Computed values

formula, case, theory, ∠(C–Si–Cl)_max [°]
gaseous SiEt3Cl⁺, "doublet, cation of: chlorotriethylsilane", ωB97X-D3(BJ), 114